Calculated properties

| Compound | Symmetry | System | Theory | Remark | Result |
|---|---|---|---|---|---|
| aluminium antimonide | - | Cr interstitial defect, with the pure elements as reservoirs | HSE06 | a lower state may be missing; the guest may have taken a host atom's site; a hybrid suits this metal reservoir poorly; not checked against measurements | E$_f$(q = -1, E$_F$ = E$_{VBM}$) 3.47 eV |
| the reaction SiCl* + H* → HCl* + Si* on Si-terminated TiSi(210) (axes b < c < a) | - | - | r2SCAN+rVV10//rev-vdW-DF2 | the same calculation in rev-vdW-DF2 missed its lab check; only an estimate, as no saddle converged | activation barrier with respect to the separately adsorbed reactants 1.55 eV |
| C in place of one Ti atom 0.2 Å below the TiN(100) surface | - | C relaxes off the site | r2SCAN+rVV10 on rescaled rev-vdW-DF2 geometries | the same calculation in rev-vdW-DF2 missed its lab check on pure metals; a host atom moved far off its site | ΔE$_{sub}$ for C replacing Ti, with μ(C) = E(CH$_4$, gas) − 2 E(H$_2$, gas) and μ(Ti) = E(solid Ti) per atom 6.55 eV |
| initially bare bixbyite In2O3(111), after adsorbing 0.6 HBr per nm² | - | 1.78 nm² cell | rev-vdW-DF2//r2SCAN+rVV10 | - | vacuum level offset between the modified and unmodified surfaces (modified minus unmodified), referenced to the bulk-like region of the slab -0.04 eV |
| hydroxylated α-cristobalite SiO$_2$(101) (single silanols, 4.9 OH/nm²) | - | C atom (in CH3AlCl; bonded to 3 H and Al) of the adsorbed product of the step O-H* + AlMe2Cl → O-AlMeCl* + CH4, coverage 0.61 per nm² | PBEsol ΔSCF on r2SCAN+rVV10 geometries | its lab check passed, but had no case like this; the product may have lower forms | binding energy E$_b$ of the carbon 1s level with respect to the vacuum level of the surface without adsorbates (calibrated to one measured line) 289.35 eV |
| gas-phase dissociative electron attachment e⁻ + LaMe2(OH) → LaMe(OH) + CH3⁻ | - | - | B2GP-PLYP-D3(BJ)//ωB97X-D3(BJ) | not checked against measurements | thermochemical onset at 0 K 2.58 eV |
| Ce-doped polar orthorhombic ZrO$_2$ (Pca2₁) with Ce on 6.25% of cation sites | - | (001) film at +1% biaxial strain, one quasi-random Zr30Ce2O64 cell, single domain, axis 1 the long one and 3 along the polarization as counted from fluorite | r2SCAN | not checked against measurements | stiffness coefficient C11 281 GPa; stiffness coefficient C22 367 GPa; stiffness coefficient C33 358 GPa; stiffness coefficient C23 118 GPa; stiffness coefficient C13 83 GPa; stiffness coefficient C12 100 GPa |
| elemental silicon | Fd$\bar{3}$m, #227 | recoil event initiated on the silicon sublattice, bonded to 4 Si, 144-atom cell at 0 K, kicked about 3° off [-2-1-1], 59° from pointing at a bonded neighbour, on a line that passes 0.8 Å from the Si atom 4.4 Å ahead, one trajectory after a recoil of 11.9 eV | r2SCAN molecular dynamics | - | ΔE$_{pot}$ at 38.44 fs (relative to the pristine crystal) 8.29 eV; ΔE$_{pot}$ at 57.99 fs (relative to the pristine crystal) 9.22 eV; ΔE$_{pot}$ at 81.61 fs (relative to the pristine crystal) 10.53 eV |
| 2H-tungsten disulphide | P6$_3$/mmc, #194 | substitutional Ba impurity at the W site | HSE06 | not converged with the cell's size | ZPL (h⁺ capture at q = -2) 1.17 eV |
| gaseous BCl2(NEtMe) | - | name: dichloro(ethylmethylamino)borane | B2GP-PLYP-D3(BJ)//ωB97X-D3(BJ) | not checked against measurements; the ion is at best metastable | negative-ion vertical detachment energy 0.61 eV |
| m-hafnium dioxide | - | Hf-site vacancy, charge -3, spin 1/2, about C1 symmetry, nucleus: Hf with 7 O at 2.05 to 2.25 Å, 4.05 Å from the atom with the most spin | HSE06 | this charge is never the stable one | net unpaired spin inside the atomic Voronoi polyhedron 0.006 electrons; N$_p$↑ − N$_p$↓ in the atom's PAW sphere 0.001 electrons; integrated d spin density inside the atomic PAW sphere 0.004 electrons |
| 4H-carborundum | - | H interstitial defect paired with a N interstitial defect, in its lowest form at each charge | DD-r2SCAN | not checked against measurements | lowest principal value of the elastic dipole tensor for q = +1, E$_F$ = E$_{VBM}$ (positive = expansive) 7.6 eV; intermediate principal component of the defect elastic dipole in charge state +1, Fermi energy at the valence-band maximum, positive for a defect that expands the host 12.8 eV; largest principal elastic dipole component, q = +1, Fermi level referenced to and set at the VBM (positive sign for lattice dilation) 32.0 eV |
| boron at the Σ5 [001](310) symmetrical tilt grain boundary in fcc copper | - | interstitial, 4.95 solute atoms per nm² | PBEsol + Landauer transport | the same calculation in r2SCAN missed its lab check on pure metals' clean boundaries; may not be converged | RA_doped − RA_clean 0.224 fΩ m²; RA 0.375 fΩ m²; mean electron reflection probability 30.1 %; Landauer conductance per unit area 0.8021 ×10¹⁵ S/m² |
| amorphous Al2O3 with 7.2 OH per nm² | - | tricarbonyl(trimethylenemethane)ruthenium adsorbed on a full inhibitor layer of (dimethylamino)trimethylsilane (bound by SiMe3(NMe2) + H* → SiC3H9* + C2H7N; 2.7 per nm²), 1.11 nm² cell | r2SCAN+rVV10 | not checked against measurements; one patch of a glass that a learned potential made; the slab has a lower form | molecular adsorption energy (negative if bound) -0.67 eV |
| one Ta atom on free-standing monolayer 1H-MoSe2 with O in place of one Se of the upper face | - | - | rev-vdW-DF2 on r2SCAN+rVV10 geometries | the same calculation in r2SCAN+rVV10 missed its lab check; the atom pulls one of the sheet's from its place; a lower state that displaces an atom of the sheet isn't counted | E$_{ads}$ at the most favorable site, referenced to the isolated atom, positive for binding 5.37 eV; energy change from an adatom on the pristine sheet to the most stable site -3.03 eV |
| inward diffusion of O at the Al-terminated γ-TiAl(110) surface | - | indices of the four-atom cell, 1.5 O atoms/nm², from its most stable site on the surface to that up to 2.15 Å deep | rev-vdW-DF2 | not checked against measurements | overall classical barrier height (ZPE excluded) 1.66 eV; change in the energy barrier on including zero-point energy 0 eV; pre-exponential factor k$_0$ of the rate coefficient at 300 °C 4.9e+12 s⁻¹ |
| COH* -> CO* + H* on IrSi(011) with Si termination, in the b < a < c setting | - | - | r2SCAN+rVV10//rev-vdW-DF2 | not checked against measurements | energy change of the surface reaction, each species adsorbed on its own -1.17 eV |
| gas-phase reaction Sr(NEt2)2 → SrH(NEt2) + EtN=CHMe | - | - | CCSD(T)//PBE0-D3(BJ) | not checked against measurements; the saddle lies below the separated products | ΔH‡_298K for a single step 86.1 kJ/mol |
| a-In-Zn-O (cation ratio In:Zn = 2:1) | - | O atom (bonded to 3 In; to 4 In without the defect; 2.43 Å from the defect) at an O vacancy (charge +2; the missing O was bonded to 3 In; nearest metals In at 2.2 Å, In at 2.2 Å, In at 2.8 Å, In at 3.3 Å and In at 3.6 Å) | r2SCAN | not checked against measurements; a learned potential made the glass; includes a lasting rearrangement of the glass; without the cell's charged background, about 0.2 eV higher per unit of positive charge; with the core hole its sign may differ | initial-state O 1s core-level binding energy shift relative to the O average in the defect-free film 0.01 eV; initial-state chemical shift of the O 1s XPS binding energy from the same atom's defect-free value -0.26 eV |
| LaNiSb | P6$_3$/mmc, #194 | r2SCAN structure | r2SCAN + spin-orbit coupling | - | ⟨v$_F$⟩ 3.98 ×10⁵ m/s |
| InGaZnO$_4$ with an amorphous structure | - | O vacancy (charge +1; the missing O was bonded to 1 In, 1 Ga and 1 Zn; nearest metals Ga at 1.9 Å, Zn at 2.3 Å, In at 2.5 Å, Zn at 3.2 Å and In at 3.4 Å) | r2SCAN | not checked against measurements; a learned potential made the glass; it may ionize in a larger cell; this form is never the stable one in HSE06 | second-moment width √M$_2$ of the full In, Ga and H ESR hyperfine envelope 87.6 mT; residual In, Ga and H hyperfine-induced ESR width without the dominant nucleus (SD of the full spectrum about its centre) 46.8 mT; unpaired-spin participation ratio relative to the cell size (about 170 atoms) 0.046 |
| hydroxylated rutile SnO$_2$(110) with 4.7 terminal OH and 4.7 μ-OH per nm² | - | reaction O-H* + InCl3 → O-InCl2* + HCl (first ligand exchange), 1.29 nm² cell | HSE06-D3(BJ)//r2SCAN+rVV10 | r2SCAN+rVV10 missed its lab check on barriers; other bonds change too; sensitive to the slab's thickness | E$_a$ (relative to the adsorbed state) 1.17 eV; TS energy vs. separated reactants -0.77 eV; reverse activation barrier measured from the adsorbed final state 0.11 eV; overall reaction barrier, maximum energy rise from any state to a subsequent state, including product desorption 1.31 eV |
| monoclinic zirconium oxide | P2$_1$/c, #14 | substitutional Al impurity at the Zr site paired with a substitutional F impurity at the O site, charge 0, on the O site with 3 Zr at 2.05 to 2.16 Å | r2SCAN | such values missed their lab check | ΔE$_B$(O 1s) w.r.t. perfect bulk (initial-state approx., 1 atom, 2.0 Å from defect center) -0.16 eV; ΔE$_B$(O 1s) w.r.t. perfect bulk (initial-state approx., 1 atom, 2.1 Å from defect center) -0.25 eV; ΔE$_B$(O 1s) w.r.t. perfect bulk (initial-state approx., 1 atom, 2.3 Å from defect center) -0.30 eV; initial-state O 1s ΔBE referenced to the defect-free host (1 atom, distance to defect center 2.5 Å, algebraic minimum over 2 nonequivalent sites at that distance) -0.53 eV; initial-state O 1s core-level binding energy shift relative to the pristine crystal for an atom 2.5 Å from the defect center (higher value of 2 inequivalent site types at that distance) -0.25 eV; ΔE$_B$(O 1s) w.r.t. perfect bulk (initial-state approx., 1 atom, 3.0 Å from defect center) -0.01 eV |
| polar orthorhombic Hf$_{0.5}$Zr$_{0.5}$O$_2$(111) thin film (space group Pca2_1) with iridium (111) top and bottom electrodes shorted together | - | 6 cation planes thick, ordered alloy, fcc Ir strained to fit the film, abrupt single-domain model, polarization counted from cubic fluorite, at the interface that the polarization points away from | r2SCAN+rVV10 | not checked against measurements | area-normalised count of contacts from film zirconium to electrode iridium 13.3 per nm²; shortest distance from a film zirconium atom to an electrode iridium atom 3.06 Å; mean contact distance between the film's zirconium and the electrode's iridium atoms 3.39 Å |